DFT results

We ran PBEsol on paraelectric CsH₂PO₄ (strained +3.38% in shear between [001] and [010]) and found that its effective mass of electrons is 0.47 m₀.
We ran PBE+D3(BJ) on WMoS3Se [P3m1] (+2% biaxial strain in the (0001) plane, other dimensions held) and found that its effective mass of electrons is 0.43 m₀.
We ran PBEsol on Zn₃SeTe₂ [I4̄m2, tetragonal] and found that its effective mass of electrons is 0.08 m₀.
When unstrained AlSb (F-43m) is measured, the electron mass is 0.3 m_e (approximate). When AlSb ((001) in-plane biaxial strain of +2%) is calculated with SCAN (remark: doubtful: the result may have an error that comes from the set-up or the analysis), the effective mass of electrons is 0.31 m₀.
Experimentally, AgCl (Fm-3m) at ambient pressure has an electron mass of 0.431 m_e (polaron mass, low temperature, cyclotron resonance). When rock-salt AgCl [Fm3̄m, cubic] (pressurized to 1 GPa) is calculated with GFN1-xTB (tight binding), the effective mass of electrons is 0.72 m₀.
We ran PBE on Li₅Cl₄Br [I4/mmm, tetragonal] and found that its effective mass of electrons is 0.39 m₀.
Experiment gives unstrained In2O3 (Ia-3) an electron mass of 0.3 m_e (density-of-states). When corundum-type In2O3 [R-3c] (+2.4% biaxial strain in the (0001) plane) is calculated with PBE, the effective mass of electrons is 0.12 m₀.
We ran PBEsol on ZnSr₂TeO₆ [C2/m, monoclinic] ((001) in-plane biaxial strain of -0.75%) and found that its effective mass of electrons is 0.38 m₀.
When In₃TeSeS [Cm, monoclinic] is calculated with PBE+D3(BJ), the effective mass of electrons is 0.10 m₀.
We ran PBE on SnGeO₄ [Pmmm, orthorhombic] and found that its effective mass of electrons is 0.16 m₀.
We ran r2SCAN on Sr3ZrTi2O9 [Cmmm] and found that its effective mass of electrons is 0.67 m₀.
When NaKH₂Te₂ [Pm, monoclinic] is calculated with PBE, the effective mass of electrons is 0.31 m₀.
When Mg₄CdS₅ [R3m, rhombohedral] is calculated with r2SCAN, the effective mass of electrons is 0.28 m₀.
When TiGeSi₂O₈ [Immm, orthorhombic] ((100) in-plane biaxial strain of +1%) is calculated with rSCAN, the effective mass of electrons is 1.17 m₀.
We ran r2SCAN+rVV10 on Ga₂SeS [P6̄m2, hexagonal] ((0001) in-plane biaxial strain of -1.2%) and found that its effective mass of electrons is 0.60 m₀.
When MoNa₂O₄ [Cmcm, orthorhombic] (lattice fixed to that of Na₂CrO₄) is calculated with optB88-vdW, the effective mass of electrons is 4.08 m₀.